[rVV10] MgI2 in R-3m, sheet, 1 layer: electron affinity χ = 3.00 eV
[DFT (r2SCAN)] Fe7Co5Ni2 in P4/mmm, Al substituting for Co (site 2 of 3), 20% Al: mean dopant–neighbour distance over the 8 closest atoms = 2.558 Å, change in average atomic volume = 1.487 %
[HISS] In₄PAs₂Sb in I4̄2m: average electron effective mass = 0.04 m0
[hybrid DFT (HSE06)] Ir₂Pt in P3̄m1, Ni_Pt, 1 in 9: DOS within ~0.4 eV of EF = 0.807 states/eV per atom
[DFT (PBEsol)] W7Co6 in R-3m: ΔEf = -0.08 eV per atom
[r2SCAN+D3(BJ)-ATM] SrGaAlSe4 in P4/nbm, (100) surface, 11.5 Å film: ionization potential = 6.29 eV
[HSE06+D3(BJ)] 3R-molybdenum(IV) sulfide in R3m, Y_Mo, 1 in 12 (remark: doubtful: it includes the strain energy of another functional's geometry): substitution energy = 1.11 eV
[HSE06+D3(BJ)] TiSn₂S₂SeTe₃ in P1 (remark: doubtful: it includes the strain energy of another functional's geometry): ΔEf = -0.50 eV per atom
[r2SCAN+SOC] LaPdSi in P2₁3, Sr_La, 1 in 8 (remark: doubtful: it includes the strain energy of another functional's geometry): substitution energy = 0.60 eV
[hybrid DFT (HSE06)] InGa₅AlAs₇ in R3m, v_As× (site 4 of 7), 42-atom cell (remark: doubtful): total spin magnetic moment of the cell = 0.500 Bohr magnetons, highest spin magnetic moment among all atomic sites = 0.131 Bohr magnetons
[r2SCAN-L] Sc₃Te₂Se₂ in C2/m: computed bandgap energy = 0.00 eV
[HSE12s] Ca₂Pd₄InSn, (101̄0)-cut slab, about 8 Å thick, with Mg for the outermost Ca: workfunction = 3.81 eV
[DFT (PBEsol)] NaAlSi in P4/nmm, v_Na×, 24-atom cell, from the pure elements (remark: doubtful): ΔEf = 1.02 eV
[DFT (r2SCAN)] ZrPt₂Si₂(100) in P4/nmm, 7.8 Å film: DOS within ~0.2 eV of EF = 0.415 states/eV per atom
[HISS+SOC] Cs₂Al₂P₂S in C2/m: average electron effective mass = 0.40 m0
[r2SCAN-L] PtSeTe in P2₁/m: DOS within ~0.2 eV of EF = 0.324 states/eV per atom
[hybrid DFT (HSE06)] Hf₃ZrO in Pm3̄m: ΔEf = -1.05 eV per atom
[rev-vdW-DF2] In₅PAs₂Sb₂ in Imm2: ΔEf = -0.12 eV per atom
[DFT (r2SCAN)] Ta₂Ru(001) in I4/mmm, 14.5 Å film: surface energy per unit area = 3.86 J/m^2
[hybrid DFT (HSE06)] Ti₅Pd₃(110) in P4/mmm, 4.1 Å film: DOS within ~0.2 eV of EF = 0.708 states/eV per atom
[SevenNet-l3i5 (machine-learned potential)] Na₂In₂AsP in P1̄: vt (polycrystal) = 1.656 km s⁻¹, elastic-constant Debye temperature TD = 183.5 K
[BEEF-vdW] InSnGaTe₃ in Fmm2: volume = 31.7 Å^3/atom
[DFT (PBEsol)] La₇Ir₂Te₂ in Imm2, Te_Ir×, 33-atom cell: DOS within ~0.4 eV of EF = 1.061 states/eV per atom
[r2SCANh] barium aluminum tantalate in Fm3̄m, v_O×, 40-atom cell: computed widest DOS gap near the Fermi level EF = 3.028 eV, computed E_gap (HOMO-LUMO) = 1.617 eV